First-principles data

compound & space group & system & experiment & functional & result \\
\hline
ordered Ta$_{0.8}$Nb$_{0.2}$C & #166 & -0.5% biaxial strain in the (0001) plane & - & PET-MAD-S 1.6 (machine-learned potential) & energy relative to the unstrained cell 0.607 meV/atom; mean in-plane stress, positive in tension -1.749 GPa \\
ScCl & #166 & - & a = 3.473, c = 26.71 Å (single crystal, X-ray diffraction) & PBE+D3(BJ) & lattice constant a 3.461 Å; lattice constant c 26.35 Å; density 2.931 g/cm³; mean distance to the nearest neighbour 2.571 Å \\
AgSbSe2 & P4/mmm & +0.75% uniaxial strain along [110] & - & DFT-PBE & density of states within about 0.2 eV of the Fermi level 0.283 states/eV per atom; mean Fermi velocity 4.192 10⁵ m/s \\
LuScO2I2 & P4mm & - & - & SevenNet-l3i5+D3(BJ) (machine-learned potential) & formation energy -2.83 eV/atom \\